{"formula": "V2CAs MAX phase", "case": "(0001) slab", "xc": "r2SCAN", "vacuum work function [eV]": 5.46}
{"formula": "Ni7Ge4", "sg": "Imm2", "case": "(100) surface, no spin", "xc": "r2SCAN", "vacuum work function [eV]": 4.92}
{"formula": "B6 Hf1 Ta2", "sg": "P6/mmm", "case": "(10-13) slab", "xc": "r2SCAN", "vacuum work function [eV]": 4.37}
{"formula": "B2 TiAl", "sg": "Pm-3m", "case": "(211) surface", "xc": "r2SCAN", "vacuum work function [eV]": 3.75}
{"formula": "Ti1 V5", "sg": "C2/m", "case": "(21-1) slab", "xc": "PBEsol", "vacuum work function [eV]": 3.75}
{"formula": "C2 Sb1 Th2", "sg": "C2/c", "case": "(101) slab", "xc": "r2SCAN", "vacuum work function [eV]": 3.25}
{"formula": "Ga1 Pt1 Ti6", "sg": "Pm-3", "case": "(321) slab", "xc": "r2SCAN", "vacuum work function [eV]": 3.58}
{"formula": "C14 TbMg2", "case": "(10-12) slab", "xc": "r2SCAN", "vacuum work function [eV]": 3.30}
{"formula": "Fe3 Pt2", "sg": "I4/mmm", "case": "(105) slab", "xc": "r2SCAN", "vacuum work function [eV]": 4.76}
{"formula": "Fe2 Hf3 Si3", "sg": "Cmcm", "case": "(130) slab, spin-paired calculation", "xc": "PBEsol", "vacuum work function [eV]": 4.39}
{"formula": "Hf5 Te4", "sg": "I4/m", "case": "(210) slab", "xc": "r2SCAN", "vacuum work function [eV]": 3.41}
{"formula": "Li3 Sb4 V2", "sg": "P6_3/mmc", "case": "(10-12) slab", "xc": "PBEsol", "vacuum work function [eV]": 3.72}
{"formula": "LaNi4Ga", "sg": "P-6m2", "case": "(11-22) surface, no spin", "xc": "r2SCAN", "vacuum work function [eV]": 3.77}
{"formula": "D011 NiAl3", "case": "(001) slab, spin-paired calculation", "xc": "r2SCAN", "vacuum work function [eV]": 4.19}
{"formula": "Co3Pt", "sg": "Pm-3m", "case": "(211) surface", "xc": "r2SCAN", "vacuum work function [eV]": 4.70}
{"formula": "Ag9 Al2 Sr1", "sg": "I4_1/amd", "case": "(112) slab", "xc": "r2SCAN", "vacuum work function [eV]": 3.81}
{"formula": "C1 Ti1 Zr1", "sg": "Pmmn", "case": "(001) slab", "xc": "r2SCAN", "vacuum work function [eV]": 3.24}
{"formula": "Hf2Ni", "sg": "I4/mcm", "case": "(312) surface, no spin", "xc": "r2SCAN", "vacuum work function [eV]": 3.92}
{"formula": "Te4 Ti5", "sg": "I4/m", "case": "(110) slab", "xc": "r2SCAN", "vacuum work function [eV]": 4.00}
{"formula": "Ge1 Ho1 Ti1", "sg": "P4/nmm", "case": "(001) slab", "xc": "r2SCAN", "vacuum work function [eV]": 2.79}
{"formula": "half-Heusler TiFeSb", "case": "(110) slab", "xc": "r2SCAN", "vacuum work function [eV]": 4.12}
{"formula": "Ga1 Ho2 Si1", "sg": "P2_1/m", "case": "(10-1) slab", "xc": "r2SCAN", "vacuum work function [eV]": 2.58}
{"formula": "Co1 Hf2", "sg": "I4/mcm", "case": "(332) slab", "xc": "r2SCAN", "vacuum work function [eV]": 3.92}
{"formula": "O4 Sc2 Y1", "sg": "Cmcm", "case": "(001) slab", "xc": "r2SCAN", "vacuum work function [eV]": 3.64}
{"formula": "B6 Hf2 Zr1", "sg": "P6/mmm", "case": "(10-13) slab", "xc": "r2SCAN", "vacuum work function [eV]": 4.19}
{"formula": "Al3 Mn4 V2", "sg": "P-3m1", "case": "(02-23) slab", "xc": "r2SCAN", "vacuum work function [eV]": 3.82}
{"formula": "YAu2", "sg": "I4/mmm", "case": "(112) surface", "xc": "r2SCAN", "vacuum work function [eV]": 3.26}
{"formula": "Ge1 Mn5", "sg": "P-1", "case": "(102) slab", "xc": "r2SCAN", "vacuum work function [eV]": 4.29}
{"formula": "Au1 Ga1", "sg": "Pnma", "case": "(011) slab", "xc": "LDA", "vacuum work function [eV]": 4.60}
{"formula": "Hf3 Li5 Se8", "sg": "P4_332", "case": "(100) slab", "xc": "r2SCAN+rVV10", "vacuum work function [eV]": 3.77}
{"formula": "ZrFe5Si3", "sg": "P21/m", "case": "(21-2) surface", "xc": "r2SCAN", "vacuum work function [eV]": 4.64}
{"formula": "B19 AuCd", "case": "(100) slab", "xc": "r2SCAN", "vacuum work function [eV]": 4.55}